[r2SCAN] amorphous In-Ga oxide (In:Ga = 1:1), O atom (bonded to 1 In and 2 Ga; 3.69 Å from the defect) at interstitial H (charge +1; as a hydroxyl; nearest metals Ga at 2.3 Å, Ga at 2.4 Å, Ga at 2.7 Å, Ga at 2.8 Å and In at 2.9 Å) (remark: not checked against measurements; a learned potential made the glass; without the cell's charged background, about 0.2 eV higher per unit of positive charge; with the core hole its sign may differ): O 1s BE shift (initial state only) vs. mean O BE of the defect-free film = 0.24 eV, O 1s BE shift (initial state only, same atom, defective minus pristine) = 0.27 eV
[r2SCAN] O_i defect in amorphous Ga-Zn oxide, cation ratio Ga:Zn = 1:1, charge -2, as an oxide ion, with O bonded to Ga at 1.85 Å, Ga at 1.89 Å, Ga at 1.91 Å (remark: a learned potential made the glass): wavenumber of the highest harmonic normal mode of the defect in a frozen host = 712 cm⁻¹, Bader charge of that O = -1.31 e
[HSE06 on r2SCAN geometries] amorphous In-Ga-Zn oxide (In:Ga:Zn = 3:1:1), O atom (bonded to 3 In and 1 Zn; 3.26 Å from the defect) at an O vacancy with one H 2.8 Å away (charge -1; as H on metal; the missing O was bonded to 3 In; the metals nearest to the vacant site are In at 1.6 Å, In at 1.8 Å, In at 2.3 Å, In at 3.2 Å and Ga at 3.6 Å) (remark: such values missed their lab check; a learned potential made the glass; it may ionize in a larger cell; metals trap two of the electrons, and in HSE06 such forms are almost never as stable as charge +1): ¹⁷O quadrupole coupling constant (C_Q) = 2.45 MHz
[r2SCAN] wurtzite AlN (space group P63mc), O on N's site, net spin 1 μB at charge 0 and 0 μB at charge -1 (remark: one charge is never the lowest (negative U); one vibration describes it poorly; such values missed their lab check): Huang–Rhys factor in charge state 0, starting from the geometry of charge state -1 = 37, effective vibrational quantum ħΩ at charge 0 along the generalized coordinate Q between charge states 0 and -1 = 38 meV, effective vibrational quantum ħΩ at charge -1 along the generalized coordinate Q between charge states 0 and -1 = 38 meV, PL FWHM (0 K, hole capture, initial charge -1) = 0.56 eV
[r2SCAN-D4//ωB97X-D3(BJ)] gas-phase dissociative ionization e⁻ + W(vtms)(CO)4 → W(vtms)(CO)3⁺ + CO + 2 e⁻, vtms: vinyltrimethylsilane (remark: not checked against measurements): thermochemical threshold at 0 K = 8.90 eV
[r2SCAN+rVV10] hydroxylated (-111) face of monoclinic-phase HfO2 with singly coordinated OH at 2.3 nm⁻² and bridging OH at 2.3 nm⁻², band of the bend of OH bonded to Hf (one mode per cell) at the reacting site before the step O-H* + Ru(EtCp)(dmpd) → O-Ru(EtCp)* + Hdmpd (dmpd = 2,4-dimethylpentadienyl), simulation cell of 1.3 nm²: share of the assigned vibration in the band = 78 %
[r2SCAN on HSE06 geometries] wurtzite GaN (space group No. 186), Sc-N pair (Sc_Ga–N_i), Q = +2, S = 1/2, point group ~Cs: integrated spin density summed over all Ga sites = 0.08 electrons, integrated spin density summed over all N sites = 0.89 electrons, integrated spin density summed over all Sc sites = 0.02 electrons
[PBEsol] Pca2₁ ZrO2 with 6.25% Ba on cation sites, compensated by vacancies on 3.12% of O sites, (001) film biaxially strained by -2%, one Zr30Ba2O62 SQS, P reversal in 32 f.u., lowest path found, path unconstrained (remark: not checked against measurements; the path passes a structure below both polar states): polarization switching barrier = 10.5 meV per formula unit
[HSE06-D3//r2SCAN+rVV10] InMe3 adsorbed on Si(111), with one F on each top Si atom, molecular adsorption, coverage 0.87 nm⁻² (remark: not checked against measurements; an idealized termination): adsorbate binding energy Eb (more negative = stronger binding) = -0.42 eV
[rev-vdW-DF2] near-surface outward diffusion of atomic C in the Al-terminated Al3Ta(110) slab, initial state: most stable subsurface site down to 2.15 Å, final state: most stable surface site, 1.4 C atoms nm⁻² (remark: not checked against measurements): overall ΔE‡ (no ZPE correction) = 1.78 eV, ZPE(TS) − ZPE(IS) = -0.04 eV
[r2SCAN molecular dynamics] WS2 monolayer, one impact of a neutral 25 eV Ar atom, perpendicular impact aimed 0.49 Å off the topmost S and 1.42 Å off W 1.6 Å under the top, slab held at 0 K, depths counted downward from the highest host atom, negative above it (remark: one trajectory, not a mean): shortest projectile–atom distance in the 1.2 fs snapshot = 3.70 Å, shortest projectile–atom distance in the 7.1 fs snapshot = 3.06 Å, shortest projectile–atom distance in the 13.1 fs snapshot = 2.43 Å, shortest projectile–atom distance in the 19.4 fs snapshot = 1.87 Å, shortest projectile–atom distance in the 25.6 fs snapshot = 1.63 Å, shortest projectile–atom distance in the 29.6 fs snapshot = 1.74 Å
[RPBE] In dangling bond (back-bonded to two P and one O) near the Al2O3/In-terminated InP(001) interface, 0.4 Å into the InP from interface 2, the lower cation-terminated (001) face of InP against Al2O3, total charge 0, reaction: In-H + H′2 → In-H′ + HH′ (remark: one path at one site in one model; the products have a lower arrangement; not checked against measurements): product-state energy referenced to the isolated neutral passivated defect and gaseous H2 = 0.66 eV
[LDA on r2SCAN+rVV10 geometries] orthorhombic (Pca2_1) Hf0.5Zr0.5O2(001) ferroelectric capacitor with Ti(0001) electrodes at zero bias, thickness: 8 cation planes, alloy: ordered, electrodes: hcp Ti strained to the film, model: abrupt single-domain, P reference: cubic fluorite (remark: the same calculation in HSE06 missed its lab check; the film became distorted at an interface): n-type Schottky barrier with polarisation pointing away from the interface = 0.79 eV, φBn at the interface where P points from the film into the electrode = 0.34 eV, hole Schottky barrier height with polarization pointing away from the interface = 3.17 eV, hole SBH at the interface on the head side of the polarization vector = 3.61 eV
[r2SCAN on r2SCAN+rVV10 geometries] substrate-free HfO2 film 6 cation layers thick, cut parallel to the (001) plane of the antipolar Pbca crystal, indexed on a 10.0 × 5.2 × 5.0 Å cell, clean surfaces, 1 Al substituting for Hf and 1 interstitial H per 52 Å² cell, dopants in the surface cation layer (remark: the same calculation in r2SCAN+rVV10 missed its lab check): Al segregation energy ΔE_seg (mid-film reference, negative when energetically preferred) = -2.132 eV per Al
[ωB97X-D3(BJ)] product complex of the gas-phase protolysis Rh(EtCp)(CO)2 + CH3CH2OH → Rh(CH3CH2O)(CO)2 + EtCpH, singlet; EtCpH: 1-ethylcyclopentadiene: d(H–C) for the bond formed by the reaction = 1.10 Å, H-C Mayer bond order (bond formed by the reaction) = 0.89
[r2SCAN] Si vacancy with N in place of C beside it near the interface of SiO2 on the polar faces of 4H-SiC, depth 3.2 Å in the 4H-SiC, SiO2 on Si-face (0001), interface 1 (remark: one site in one model; one charge is only metastable; the defect moves or rebonds away from this site; its rebonding leaves an atom further out short of a bond; a broken-symmetry spin state; the same calculation in HSE06 missed its lab check): ε(+3/0) − E_VBM, 4H-SiC = -0.07 eV
[HISS + transition-state theory with a kT/h prefactor] O dangling bond with two Hf back bonds close to the interface of amorphous HfO2 on monolayer WSe2, 1.2 Å into the amorphous HfO2 from interface 2, total charge 0, reaction: O-H + H′2 → O-H′ + HH′ (remark: one path at one site in one model; an end point may not be fully relaxed; more than one step, with one saddle converged; not checked against measurements): log10(k_rev/s⁻¹) with zero-point energy correction at 125 °C = -0.6, log10(k_rev/s⁻¹) with zero-point energy correction at 400 °C = 5.2
[r2SCAN+rVV10] wurtzite-phase Al0.67Sc0.33N in which arsenic occupies 8.33% of the anion positions, cell relaxed to zero stress, single Al32Sc16N44As4 SQS, all units switched together via the layered hexagonal phase: mean anion travel with respect to the cation sublattice = 1.089 Å, Z* of an anion averaged over its travel = -2.97 e
[r2SCAN+rVV10//rev-vdW-DF2] CH3C(CH3)OH(ads) → CH3C(CH3)O(ads) + H(ads) on the Pt(111) surface (remark: not checked against measurements): ΔrE for separately adsorbed species = 0.11 eV
[RPBE on rescaled r2SCAN geometries] Pt2Si (space group No. 139), freestanding 0.61 nm (112) film, 3 atomic layers thick, [1-10] transport direction, T = 300 K (remark: not checked against measurements): ballistic conductance per unit width G/W = 2.44 G₀/nm, specific ballistic conductance Gb/A = 0.306 ×10¹⁵ S/m², ballistic conductance per unit area relative to bulk = 0.573, conductivity relative to bulk at the same constant relaxation time = 0.308
[r2SCAN+rVV10] bare W(110), band of the antisymmetric W-C stretch of C bonded to O and three W (mixed with the symmetric W-O stretch of O bonded to C and two W; the higher in wavenumber of 2 such; one mode per cell) at the reacting site after the step Mo(CO)6 → Mo(CO)5* + CO*, 1.1 nm² cell (remark: not checked against measurements; the product may have lower forms): integrated IR absorption intensity per cell, polarised along the surface normal = 0.0 km/mol
[HSE06-D3(BJ)//r2SCAN+rVV10] bare α-quartz SiO2(0001), closed by siloxane bridges, reaction GaMe3 → GaMe2* + Me* (dissociative adsorption), 1.44 nm² cell (remark: one edge is a state of the slab's back): calculated thin-slab band gap including surface states before the reaction = 7.71 eV, vacuum-aligned highest occupied eigenvalue of the initial slab = -9.71 eV, energy of the slab's lowest unoccupied state relative to the vacuum level before reaction = -2.00 eV, calculated thin-slab band gap including surface states at the transition state = 6.48 eV
[PBEsol on HSE06 geometries] beta-Ga2O3, vanadium dopant on a Ga site, charge +1, spin 1/2, on the Ga site with 6 O at a mean 2.00 Å, about Cs symmetry, nucleus: Ga with 4 O at 1.82 to 1.89 Å, 3.34 Å from the atom with the most spin, mean of 2 alike (remark: the sign means little, as η is near 1): nuclear quadrupole coupling constant (NQCC) of gallium-69 = 23.7 MHz
[r2SCAN+rVV10//rev-vdW-DF2] CH3CH2O adsorbed on Mo(110) precovered with 1.1 PhMe per nm², A = 1.75 nm² (remark: the same calculation in rev-vdW-DF2 missed its lab check on clean surfaces): formation energy relative to CH4(g), H2O(g) and H2(g) = -0.06 eV
[r2SCAN+rVV10//rev-vdW-DF2] CH3CCHC* → CH2CCHC* + H* on Al/Ru-terminated RuAl(110) (remark: not checked against measurements; the slab's lower magnetic state isn't used): ΔrE for separately adsorbed species = -0.25 eV
[DD-PBE0 on HSE06 geometries] BN (space group No. 216), Be-vacancy pair (Be_B–V_N), charge -1, spin 1/2, about Cs symmetry, nucleus: N with 3 B at 1.52 to 1.53 Å and 1 Be at 1.70 Å, 4.06 Å from the atom with the most spin: a_iso(¹⁴N) = 3.46 MHz, nitrogen-14 anisotropic hyperfine parameter (A∥ − a)/2 = 0.70 MHz, ¹⁴N quadrupole coupling constant e²qQ/h = -1.87 MHz, integrated spin magnetization in the atom's Voronoi volume = 0.011 electrons
[harmonic transition-state theory on RPBE//rev-vdW-DF2] dissociation of adsorbed SiH2I2 into adsorbed SiH2I and I on the Si-terminated (111) surface of C54-phase TiSi2 with 8.8 preadsorbed Si atoms per nm², A = 1.36 nm²: base-10 logarithm of the per-site reverse rate constant in s⁻¹ at 300 °C and unit coverages = 1.5, log10 of the reaction probability per incident gas molecule at 300 °C = -12.2
[LAK ΔSCF on r2SCAN geometries] InGaZnO4 in a low-density amorphous state at 4.75 g/cm³, O atom (of those within 4 Å) whose 1s level changes most at an O vacancy holding two H (charge 0) (remark: not checked against measurements; a learned potential made the glass; some sites include a lasting rearrangement of the glass): mean O 1s core-level binding-energy shift over 10 sites (relative to the O mean in the defect-free film) = -0.11 eV, lowest O 1s core-level shift among 10 sites, relative to the mean O 1s binding energy of the defect-free film = -0.86 eV, O 1s core-level binding energy shift relative to the O average in the defect-free film (maximum over 10 sites) = 0.60 eV, 1σ of the O 1s CLS (N = 10 sites) = 0.42 eV
[PBEsol] Si replacing Al at the θ-CuAl2(001)/WC-type TaN(0001) coincidence interface (Al-terminated CuAl2, Ta-terminated TaN), area per solute 1.08 nm², supercell with 3:15 surface cells, rotation angle 15°, in-plane strains in TaN of 0.1% and -3.7% (remark: the same calculation in r2SCAN missed its lab check; an idealized interface, with no sites tried inside the TaN; may depend strongly on the coverage; the conductor would break within itself first; the fracture surfaces are metastable): Rice-Wang change in work of separation per solute atom, solute on the CuAl2 fracture surface (negative if embrittling) = 0.11 eV
[rev-vdW-DF2//r2SCAN+rVV10] pristine Al(111) surface, reaction Me* → CH2* + H* (ligand's decomposition on a metal; following CH4 → Me* + H), surface supercell of 1.10 nm²: activation energy Ea = 1.81 eV, reverse reaction barrier = 0.91 eV
[r2SCAN] Al3Ti (space group No. 139), vacancy-mediated migration of Ir, starting from Ir_Al + V_Al, lowest-energy pair with Ir moved to the Ti site (remark: this method missed its lab check): Q at fixed vacancy concentration = 1.13 eV
[r2SCAN] MgO (space group Fm-3m), Tc on Mg's site, net spin 2 μB at charge +1 and 1 μB at charge 0 (remark: such energies were too low in their lab check): vertical transition energy for radiative electron capture, initial charge state +1 = 1.10 eV, vertical photoionisation energy for electron release from charge state 0 = 3.41 eV, vertical emission energy for radiative hole capture at charge state 0 = 2.28 eV, vertical optical transition energy for hole ionization at q = +1 = 4.59 eV